Simulation summary

crystal	case	theory	remark	segregation energy at the preferred site with respect to the substitutional position in bulk Cu (negative = exothermic) [eV]
W solute atom at the [1-10]-axis Σ11 symmetric tilt CSL boundary on the (113) plane of fcc Cu	areal solute density 1/0.85 nm⁻²	DFT-r2SCAN	this method missed its lab check	-0.19